{"compound": "Li2TeCl6", "space_group": "P-31m", "method": "rVV10", "single-crystal elastic constant C13 [GPa]": 7.83, "single-crystal elastic constant C33 [GPa]": 25.27, "single-crystal elastic constant C44 [GPa]": 5.37, "Poisson's ratio (Hill)": 0.276}
{"compound": "HfRuNiSi2", "space_group": "I-4m2", "system": "(1 0 0) facet, 7.6 Å film", "method": "HSE06", "remark": "doubtful: it includes the strain energy of another functional's geometry", "surface energy [J/m^2]": 2.54}
{"compound": "MgZr5ScSn", "space_group": "Amm2", "method": "HISS", "electronic density of states near the Fermi level (within about 0.4 eV) [states/eV per atom]": 0.745, "mixing enthalpy with respect to P-6m2 MgZr6Sn and P-6m2 MgSc6Sn [meV/atom]": 23.44}
{"compound": "SrZn2", "space_group": "P6_3/mmc", "method": "GAM", "remark": "doubtful: it includes the strain energy of another functional's geometry", "formation energy from the elements [eV/atom]": 0.04}